DFT results

According to r2SCAN with HSE06 band edges, Ir on Mg's site in MgZnO2 in Pmc21 (an ordered alloy) (remark: a further charge may be stable) has a highest stable charge of 3 e and a lowest stable charge of -1 e.

At the DFT-PBEsol level, monoclinic (P21/c) ZrO2 with Ho on 12.5% of the cation sites and compensating vacancies on 3.12% of the O sites (stress-free, one quasi-random Zr28Ho4O62 cell) (remark: not checked against measurements) shows a mean optical permittivity of 5.12.

At the r2SCAN+rVV10 level, Nb incorporated on the Pb sublattice (Nb_Pb) in clausthalite (lead selenide) shows a distance from the Nb atom to its nearest neighbour, Se (charge +3) of 2.62 Å, a displacement of the Nb atom from the lattice site (charge +3) of 0.01 Å, a distance from the Nb atom to its nearest neighbour, Se (charge +2) of 2.63 Å and a displacement of the Nb atom from the lattice site (charge +2) of 0.01 Å.

At the RPBE level, hexagonal zinc oxide in P6₃mc (wurtzite, uniaxial tension along [101̄1], all other stress components relaxed) shows a true tensile stress (at 1% tensile strain) of 1.02 GPa, a true tensile stress (at 2.5% tensile strain) of 2.68 GPa, a true tensile stress (at 5% tensile strain) of 5.50 GPa, a true tensile stress (at 7.5% tensile strain) of 8.40 GPa, a true tensile stress (at 10% tensile strain) of 11.2 GPa and a true tensile stress (at 12.5% tensile strain) of 13.9 GPa.